{"formula": "Nb₂V₃Fe(101̄0) surface", "sg": "P6₃/mmc, hexagonal", "case": "slab thickness = 8.6 Å", "xc": "r2SCAN", "mean nearest-neighbour distance [Å]": 2.532, "height difference between the highest and lowest nuclei in the film [Å]": 7.187, "minimum distance between any two atoms [Å]": 2.337}
{"formula": "BaLaNO", "sg": "Pmc2₁, orthorhombic", "xc": "HSE06", "cell parameter a [Å]": 4.256, "lattice parameter b [Å]": 7.374, "c [Å]": 6.045}